Calculations on CrNiRh (P2/m) with r²SCAN yield a computed band gap of 0.0 eV.